Co1 Pt1 Ti3 [P2₁/m] | r2SCAN | resistivity times mean free path along worst axis 37.9 ×10⁻¹⁶ Ω m²
Au3 Ba3 Sn1 [C2/m] | r2SCAN | states at Fermi level with spin-orbit coupling 0.54 per eV per atom